{"compound": "CaCu4Zn2", "space_group": "I4/mmm", "system": "(101) surface, 7.8 Å film", "method": "WC", "remark": "doubtful: it includes the strain energy of another functional's geometry", "surface formation energy [J m⁻²]": 1.81}
{"compound": "AuPt", "space_group": "No. 194", "system": "(10-10) facet, 7.3 Å film", "method": "EAM (force field)", "surface formation energy [J m⁻²]": 1.43}
{"compound": "In2Pd8La", "space_group": "No. 2", "system": "(010) facet, 18.5 Å film", "method": "HSE06", "remark": "doubtful: it includes the strain energy of another functional's geometry", "surface formation energy [J m⁻²]": 1.21}
{"compound": "cementite-type Cr3C", "system": "(010) facet, 16.5 Å film", "method": "r2SCAN", "surface formation energy [J m⁻²]": 3.62}
{"compound": "Al2Sr3O6", "space_group": "No. 139", "system": "(101) facet, 7.4 Å film", "method": "PBEsol", "surface formation energy [J m⁻²]": 0.99}
{"compound": "PtCo4Ir2", "space_group": "No. 44", "system": "(100) facet, 6.5 Å film", "method": "PET-OMat-S (machine-learned potential)", "surface formation energy [J m⁻²]": 2.40}
{"compound": "IrRu2Si3", "space_group": "No. 123", "system": "(101) facet, 5.6 Å film", "method": "HSEsol", "remark": "doubtful: it includes the strain energy of another functional's geometry", "surface formation energy [J m⁻²]": 2.17}
{"compound": "MgSc4AgZn2", "space_group": "R-3m", "system": "(11-20) surface, 4.8 Å film", "method": "MACE-MPA-0 (machine-learned potential)", "surface formation energy [J m⁻²]": 1.08}
{"compound": "Ta3NbMo2", "space_group": "P4/mmm", "system": "(110) surface, 9.1 Å film", "method": "PBEsol", "surface formation energy [J m⁻²]": 2.77}
{"compound": "GaAuCa", "space_group": "No. 12", "system": "(100) facet, 7.7 Å film", "method": "PET-MAD-S 1.6 (machine-learned potential)", "surface formation energy [J m⁻²]": 1.06}
{"compound": "In5NP4", "space_group": "No. 160", "system": "(11-20) facet, 8.1 Å film", "method": "LDA", "remark": "doubtful: it includes the strain energy of another functional's geometry", "surface formation energy [J m⁻²]": 0.66}
{"compound": "ScInAl2N4", "space_group": "C2/m", "system": "(010) surface, 4.6 Å film", "method": "HISS", "remark": "doubtful: it includes the strain energy of another functional's geometry", "surface formation energy [J m⁻²]": 3.07}
{"compound": "Hf3Sc2N4", "space_group": "No. 164", "system": "(10-11) facet, 10.8 Å film", "method": "BEEF-vdW", "remark": "doubtful: it includes the strain energy of another functional's geometry", "surface formation energy [J m⁻²]": 2.23}
{"compound": "AlAgCo2", "space_group": "No. 156", "system": "(11-20) facet, 4.0 Å film", "method": "HSE06", "remark": "doubtful: it includes the strain energy of another functional's geometry", "surface formation energy [J m⁻²]": 1.43}
{"compound": "Ni2Cu13", "space_group": "P-1", "system": "(010) surface, 10.7 Å film", "method": "PET-OMat-S (machine-learned potential)", "surface formation energy [J m⁻²]": 1.78}
{"compound": "GaV2Ti2S8", "space_group": "No. 44", "system": "(110) facet, 9.7 Å film", "method": "SevenNet-l3i5 (machine-learned potential)", "surface formation energy [J m⁻²]": 0.24}
{"compound": "HfGaAl", "space_group": "P4/nmm", "system": "(001) surface, 20.9 Å film", "method": "MACE-MPA-0 (machine-learned potential)", "surface formation energy [J m⁻²]": 1.47}
{"compound": "InPdPtY", "space_group": "No. 216", "system": "(110) facet, 9.5 Å film", "method": "HSEsol", "remark": "doubtful: it includes the strain energy of another functional's geometry", "surface formation energy [J m⁻²]": 1.18}
{"compound": "Cu2ThBa2Se5", "space_group": "No. 12", "system": "(010) facet, 6.3 Å film", "method": "PBEsol", "surface formation energy [J m⁻²]": 0.81}
{"compound": "InTlF3", "space_group": "No. 12", "system": "(010) facet, 8.7 Å film", "method": "r2SCAN", "surface formation energy [J m⁻²]": 0.32}
{"compound": "ScAgCuIn", "space_group": "F-43m", "system": "(110) surface, 6.9 Å film", "method": "r2SCAN", "surface formation energy [J m⁻²]": 1.25}
{"compound": "PbB2Se4", "space_group": "I422", "system": "(100) surface, 3.7 Å film", "method": "PBEsol", "surface formation energy [J m⁻²]": 0.32}
{"compound": "Cu3Ag4", "space_group": "No. 107", "system": "(100) facet, 4.2 Å film", "method": "HISS", "remark": "doubtful: it includes the strain energy of another functional's geometry", "surface formation energy [J m⁻²]": 1.08}
{"compound": "W2VSi6", "space_group": "No. 139", "system": "(110) facet, 4.5 Å film", "method": "optB88-vdW", "remark": "doubtful: it includes the strain energy of another functional's geometry", "surface formation energy [J m⁻²]": 2.22}